{"compound": "vacuum-separated Hf0.5Zr0.5O2 (-111) slab containing 6 cation layers and constructed from the monoclinic structure (space group P21/c)", "system": "plane-by-plane Hf–Zr alternation, no passivation, Nd_Hf ×2 and V_O ×1 per 44 Å², dopants in the second cation plane", "method": "LDA on r2SCAN+rVV10 geometries", "remark": "the same calculation in r2SCAN+rVV10 missed its lab check; includes a move of the O vacancy to the surface", "ΔE_seg from the slab center, negative if favorable [eV per Nd]": -0.554}
{"compound": "monoclinic Ga2O3", "system": "S-vacancy pair (S_O–V_Ga), Ga site: 4-fold O coordination, mean distance 1.84 Å, O site: 3-fold Ga coordination, mean distance 1.87 Å, net moment 1 μB (q = +2) and 0 μB (q = +1), metastable geometry for q = +1", "method": "DD-r2SCAN", "remark": "it has rearranged away from the named sites; one charge is never the lowest (negative U); the same atoms are lower as another defect; the host also self-traps holes; such values missed their lab check", "E_em for hole capture at q = +1 (vertical, if radiative) [eV]": 2.13, "vertical photoionisation energy for hole release from charge state +2 [eV]": 5.40}
{"compound": "V2AlC", "space_group": "P63/mmc", "system": "Ag on V's site", "method": "RPBE on r2SCAN geometries", "remark": "not checked against measurements", "dissolution energy of Ag with elemental bulk Ag and V as reference states [eV]": 3.48}
{"compound": "amorphous InGaZnO4 generated with a cooling rate of 3 K/ps", "system": "O atom (of a hydroxyl; neighbours Ga at 1.94 Å (which has 5 O), In at 2.29 Å (6 O), In at 2.62 Å (6 O); H at 0.972 Å; 0.97 Å from the defect) at interstitial H (charge +1; as a hydroxyl; nearest metals Ga at 2.5 Å, In at 2.7 Å, Ga at 2.9 Å, In at 3.1 Å and Zn at 3.1 Å)", "method": "r²SCAN", "remark": "not checked against measurements; a learned potential made the glass; without the cell's charged background, about 0.2 eV higher per unit of positive charge; with the core hole its sign may differ", "initial-state chemical shift of the O 1s binding energy from its mean in the defect-free film [eV]": 0.63, "initial-state O 1s core-level binding energy shift relative to the same atom in the defect-free structure [eV]": 1.49}